Calculated properties

HSE06 on r2SCAN+rVV10 geometries run on a free-standing (112) film of 7 cation layers cut from tetragonal (P42/nmc) HfO2, indexed on a 3.6 × 3.6 × 5.2 Å cell, bare (remark: not checked against measurements; the film left that phase as it relaxed, and what it became depends on the search) finished: excess energy per surface area (mean of both faces, relative to the crystal) = 1.513 J/m², energy relative to the bulk monoclinic (P21/c) phase = 645.3 meV per cation, magnitude of the difference between its faces' vacuum levels = 0.19 eV
one-shot HSE06 on r2SCAN+rVV10 orbitals and geometries run on a free-standing (001) film of 6 cation layers cut from polar orthorhombic (Pca21) ZrO2, polar axis c, with 2 HF taken up on each face per 27 Å² cell, faces named by its polarization as cut (remark: not checked against measurements; the film left that phase as it relaxed, and what it became depends on the search) finished: excess energy per surface area (mean of both faces, relative to the crystal and free HF at 0 K) = -1.084 J/m², energy relative to the bulk monoclinic (P21/c) phase and free HF at 0 K = -238.7 meV per cation
r2SCAN+rVV10 run on a free-standing (001) film of 6 cation layers cut from tetragonal (P42/nmc) Hf0.5Zr0.5O2, indexed on a 3.6 × 3.6 × 5.2 Å cell, Hf and Zr in alternate planes, with 3 H2O taken up on each face per 26 Å² cell (remark: not checked against measurements; the film left that phase as it relaxed, and what it became depends on the search) finished: excess energy per surface area (mean of both faces, relative to the crystal and free H2O at 0 K) = -0.662 J/m², energy relative to the bulk monoclinic (P21/c) phase and free H2O at 0 K = -82.1 meV per cation